When a neutral platinum-on-tungsten antisite in tetragonal Nb6WPt (space group I4/mmm, tetragonal) (32-atom supercell, referenced to the pure elements) is calculated with DFT (PBEsol), the formation energy is -1.1 eV. When a neutral Pd vacancy in CaPdIn5 (space group P4/mmm) (28-atom cell, from the pure elements) is calculated with HSE06 hybrid DFT (remark: doubtful: it includes the strain energy of another functional's geometry), the formation energy is 2.2 eV. We ran PET-OMat-S (machine-learned potential) on a neutral germanium self-interstitial in monoclinic Sn3Ge8C3 (space group Cm, monoclinic) (42-atom supercell, referenced to the pure elements) and found that its formation energy is 1.3 eV. We ran HSE06 hybrid DFT on a neutral niobium vacancy in tetragonal TiNbRu2 (space group P4/mmm, tetragonal) (32-atom supercell, referenced to the pure elements) (remark: doubtful: it includes the strain energy of another functional's geometry) and found that its formation energy is 1.1 eV.